First-principles data

We ran r²SCAN+rVV10 with PBEsol's Born charges and ε∞ on perovskite-phase SrHfO3 with 1 zinc and 2 niobium co-substituted for hafnium in every 8 formula units (lowest-energy arrangement found, stress-free, space group P-1, pseudocubic axes with a ≤ b ≤ c, single domain at 0 K, clamped strain) (remark: this method missed its lab check) and found that its lowest principal static dielectric constant is 32.7, its intermediate principal static dielectric constant is 35.5 and its maximum static dielectric eigenvalue ε_max is 43.5. We ran DFT-LDA on (La, P) co-doped rutile TiO2 with 1 La and 1 P on Ti sites in 16 formula units (lowest-energy configuration found, relaxed to zero stress, space group P1, ideal rutile axes with a ≤ b, single domain at 0 K and constant strain) (remark: the same calculation in r2SCAN+rVV10 missed its lab check; the rutile cell is partly reconstructed; the rutile cell can't hold a distortion that may lower it; the cell is polar, so this may be a frozen ferroelectric's response; undoped rutile TiO2 comes out much too soft) and found that its lowest principal static dielectric constant is 47.8, its intermediate principal static dielectric constant is 79.6 and its maximum static dielectric eigenvalue ε_max is 115.